First-principles data

[LDA] rutile-type TiO2–GeO2 superlattice with (100) interfaces, alternating layers 1 and 1 cation planes thick, mechanically free (remark: not checked against measurements): relative energy vs. 0.5 rutile TiO2 + 0.5 rutile GeO2 = 12.3 meV per formula unit